{"compound": "Mn2Rh2O7", "space_group": "Fd-3m", "method": "r2SCAN+U", "average QTAIM atomic volume of Mn [Å³]": 9.2, "average QTAIM atomic volume of Rh [Å³]": 10.6, "average QTAIM atomic volume of O [Å³]": 10.9}
{"compound": "Zr6Au5In", "space_group": "Immm", "method": "r2SCAN meta-GGA", "average QTAIM atomic volume of Zr [Å³]": 15.4, "average QTAIM atomic volume of Au [Å³]": 25.0, "average QTAIM atomic volume of In [Å³]": 22.4}
{"compound": "PdPtAuTe4", "space_group": "Imma", "method": "r2SCAN+rVV10", "average QTAIM atomic volume of Pd [Å³]": 18.1, "average QTAIM atomic volume of Pt [Å³]": 20.9, "average QTAIM atomic volume of Au [Å³]": 29.6, "average QTAIM atomic volume of Te [Å³]": 28.7}
{"compound": "Ba3CaTe4", "space_group": "P2/c", "method": "r2SCAN+rVV10", "average QTAIM atomic volume of Ba [Å³]": 29.2, "average QTAIM atomic volume of Ca [Å³]": 16.1, "average QTAIM atomic volume of Te [Å³]": 54.8}
{"compound": "Cs2AgCuBr4", "space_group": "Fddd", "method": "r2SCAN+rVV10", "average QTAIM atomic volume of Cs [Å³]": 39.8, "average QTAIM atomic volume of Ag [Å³]": 22.3, "average QTAIM atomic volume of Cu [Å³]": 15.2, "average QTAIM atomic volume of Br [Å³]": 38.1}
{"compound": "Pb2MgTeO6", "space_group": "R-3", "method": "r2SCAN meta-GGA", "average QTAIM atomic volume of Pb [Å³]": 19.2, "average QTAIM atomic volume of Mg [Å³]": 4.7, "average QTAIM atomic volume of Te [Å³]": 8.1, "average QTAIM atomic volume of O [Å³]": 12.8}
{"compound": "Ga2ThCl6", "space_group": "P21/c", "method": "r2SCAN+rVV10", "average QTAIM atomic volume of Ga [Å³]": 25.3, "average QTAIM atomic volume of Th [Å³]": 20.3, "average QTAIM atomic volume of Cl [Å³]": 31.9}
{"compound": "SrAgBiS3", "space_group": "P21/m", "method": "r2SCAN+rVV10", "average QTAIM atomic volume of Ag [Å³]": 18.4, "average QTAIM atomic volume of Sr [Å³]": 19.1, "average QTAIM atomic volume of Bi [Å³]": 21.1, "average QTAIM atomic volume of S [Å³]": 29.1}